According to r²SCAN, the (201) surface of GeAs (space group C2/m) has an IP of 5.45 eV.